{"compound": "C8H18O12U", "space_group": "P-1", "method": "r2SCAN+rVV10", "conduction-band density-of-states effective mass [m₀]": 29, "effective conduction band density of states (300 K) [cm⁻³]": 4e+21, "spacing of the two lowest CBs [eV]": 0.04, "effective mass (holes) [m₀]": 24, "hole DOS mass mdh [m₀]": 20, "effective valence band density of states (300 K) [cm⁻³]": 2.2e+21}
{"compound": "Bi3SbO7", "space_group": "P-1", "method": "r²SCAN", "conduction-band density-of-states effective mass [m₀]": 1.4, "effective conduction band density of states (300 K) [cm⁻³]": 4.2e+19, "spacing of the two lowest CBs [eV]": 0.37, "effective mass (holes) [m₀]": 3.4, "hole DOS mass mdh [m₀]": 5.5, "effective valence band density of states (300 K) [cm⁻³]": 3.3e+20}
{"compound": "monoclinic Ca4Hf4O11", "space_group": "Pm", "method": "r²SCAN", "conduction-band density-of-states effective mass [m₀]": 1.1, "effective conduction band density of states (300 K) [cm⁻³]": 3e+19, "spacing of the two lowest CBs [eV]": 0.29, "effective mass (holes) [m₀]": 0.67, "hole DOS mass mdh [m₀]": 0.68, "effective valence band density of states (300 K) [cm⁻³]": 1.4e+19}
{"compound": "C10H12Br2O4", "space_group": "P21/c", "method": "r2SCAN+rVV10", "conduction-band density-of-states effective mass [m₀]": 4.7, "effective conduction band density of states (300 K) [cm⁻³]": 2.6e+20, "spacing of the two lowest CBs [eV]": 0.25, "effective mass (holes) [m₀]": 20, "hole DOS mass mdh [m₀]": 14, "effective valence band density of states (300 K) [cm⁻³]": 1.3e+21}